Calculated properties

PBEsol + defect scattering theory predicts that V_W in Al₅W (P6₃22) (remark: not checked against measurements; only the initial slope, as a whole at.% may add far less) has a direction-averaged residual resistivity per atomic percent in the dilute limit of 108 μΩ cm per at.%.
transition-state theory on HSE06-D3(BJ)//r2SCAN+rVV10 predicts that the reaction O-H* + Hf(NEtMe)4 → O-Hf(NEtMe)3* + HNEtMe (Hf(NEtMe)4 = tetrakis(ethylmethylamido)hafnium) on amorphous WO₃ slab with a surface OH density of 4.1 per nm², modeling the native oxide on tungsten (1.46 nm² periodic slab, gas held at 10 Pa) (remark: not checked against measurements; an upper limit; one patch of a glass that a learned potential made) has a −kB d ln k_des/d(1/T) of the gaseous product at 250 °C of 0.75 eV and a 250 °C desorption rate constant of the gaseous product, as log10(k/s⁻¹) of 11.9.
HSE06 on r2SCAN geometries predicts that an O atom (bonded to 2 In and 2 Ga; 3.83 Å from the defect) at interstitial H (charge -1; as H on metal; nearest metals Ga at 1.8 Å, In at 1.9 Å, Ga at 2.7 Å, Zn at 3.0 Å and In at 3.1 Å) in amorphous InGaZnO4 (remark: such values missed their lab check; a learned potential made the glass; usually not the lowest form at this charge) has a C_Q(¹⁷O) of -2.96 MHz.
rev-vdW-DF2 predicts that the reaction IrCp(CO)2* → Ir(cyclo[CCHCHCHCH])(CO)2* + H* on Si-terminated IrSi(011) (axes b < a < c) has a breaking C-H bond distance at the TS of 1.45 Å, an imaginary frequency of the transition state (magnitude, rigid slab) of 1066 cm-1, a total net Bader charge of the adsorbed species in the TS geometry of -0.98 e and a ZPE difference between transition state and initial state of -0.19 eV.
ωB97M-V//ωB97X-D3(BJ) predicts that the gas-phase dissociation CH3CF3 → CH3CF2 + F (parent molecule: 1,1,1-trifluoroethane) (remark: not checked against measurements) has a BDE at 0 K of 5.47 eV.
LAK on r2SCAN geometries predicts that an O atom (bonded to 1 In and 3 Zn; 3.88 Å from the defect) at an O vacancy holding one H (charge +1; as H on metal; the missing O was bonded to 4 In; nearest metals In at 1.9 Å, In at 2.2 Å, In at 2.5 Å, Zn at 2.9 Å and In at 2.9 Å) in amorphous ternary oxide containing indium and zinc in a mole ratio of 1 to 2 (remark: such values missed their lab check; a learned potential made the glass) has a C_Q(¹⁷O) of 3.06 MHz.
a collision-limit estimate on r2SCAN-D4//PBE0-D3(BJ) gives the gas-phase reaction ZnMeF → ZnMe + F (remark: not checked against measurements) an upper bound on log10(k∞/s⁻¹) at 200 °C of -41.9, an upper bound on log10(k∞/s⁻¹) at 300 °C of -31.6 and an upper bound on log10(k∞/s⁻¹) at 400 °C of -24.4.
r2SCAN + Landauer transport gives the asymmetric 19.1° tilt grain boundary about [0001], (2 -3 1 0)/(1 -1 0 0) in hcp Ru (remark: this method missed its lab check) a RA of 0.681 fΩ m², a 1 − T̄ for electrons incident from the (2 -3 1 0) grain (T̄ = mean transmission probability) of 50.1 %, a 1 − T̄ for electrons incident from the (1 -1 0 0) grain (T̄ = mean transmission probability) of 48.6 % and a Landauer G/A of 0.7246 ×10¹⁵ S/m².
r2SCAN+rVV10 predicts that the reaction [C4H9S]* + Hf(NMe2)4 → NMe2* + [C4H9S]Hf(NMe2)3 (Hf(NMe2)4 = tetrakis(dimethylamido)hafnium) at a full inhibitor layer of butanethiol (bound by BuSH + OH* → C4H9S* + H2O; 5.7 per nm²), less one molecule per cell, on wurtzite CoO(0001) with 5.7 bridging OH per nm² (a model of cobalt's native oxide) (1.40 nm² cell) (remark: not checked against measurements; from a constrained structure, not a true saddle) has a ΔETS (vs. separated reactants) of 4.03 eV and an activation energy from the adsorbed state of 4.60 eV.
ωB97M-V without VV10//ωB97X-D3(BJ) gives gaseous InMe2(NMe3) (name: dimethyl(trimethylamine)indium) a dipole moment μ of 3.99 D.
r2SCAN+rVV10 predicts that an unsupported 8-cation-layer HfO₂ (011) slab cleaved from the monoclinic P21/c phase (O → 2 F substitution, 3 per 37 Å² on each side) (remark: not checked against measurements) has a mean cation Bader charge QB in cation layer 1 from the surface, averaged over the upper and lower faces of 2.72 e, a mean cation Bader charge QB in cation layer 2 from the surface, averaged over the upper and lower faces of 2.68 e, a mean cation Bader charge QB in cation layer 3 from the surface, averaged over the upper and lower faces of 2.65 e and a mean cation Bader charge QB in cation layer 4 from the surface, averaged over the upper and lower faces of 2.65 e.
DFT (LDA) gives ZB GaN containing zirconium dopants on 18.8% of cation sites and compensating cation vacancies at a site fraction of 6.25% (stress-free, Ga₃₆Zr₉N₄₈ SQS supercell, one configuration) (remark: not checked against measurements) an E − Ewz of 42.1 meV per formula unit.
r2SCAN+rVV10 predicts that the reaction Si-H + H2S → Si-SH + H2 of one molecule with one Si-H bond in Si₄₄N₆₂H₂₆ model of a-SiN:H with 20% hydrogen content (one representative 1.48 Å bond, attacked Si coordinated by 2 H and 2 N, leaving H by 1 Si) (remark: the glass is a bond-switching model) has a zero-point contribution to the reaction energy (referenced to the isolated molecule and the empty glass, by-product in the gas phase) of -0.10 eV.
DFT-PBEsol predicts that Ti-doped polar orthorhombic Hf₀.₅Zr₀.₅O₂ (Pca2₁) with Ti on 6.25% of cation sites (-2% biaxial strain relative to the polar phase's (001) plane, lowest-energy orientation for this phase, one Hf₁₅Zr₁₅Ti₂O₆₄ SQS cell) (remark: not checked against measurements) has a short lattice constant of the pseudocubic cell of 4.914 Å, a middle pseudocubic lattice parameter of 5.129 Å and a length of the longest pseudocubic cell edge of 5.249 Å.
PBEsol on r2SCAN geometries predicts that Ge substituted at the W position in non-crystalline W₂N (sample mean, one value per site) (remark: not checked against measurements; a learned potential made the glass; sites were chosen for an easy hop of the host's atom) has a dopant–vacancy pair binding energy, adjacent W vacancy, positive if attractive of 0.27 eV.
rev-vdW-DF2 gives AlHI* dissociation to AlI* + H* on the RhAl(110) surface exposing both Al and Rh a breaking Al-H bond distance at the TS of 2.42 Å, an imaginary frequency of the transition state (magnitude, rigid slab) of 274 cm-1, a total net Bader charge of the adsorbed species in the TS geometry of 0.81 e and a ZPE difference between transition state and initial state of -0.03 eV.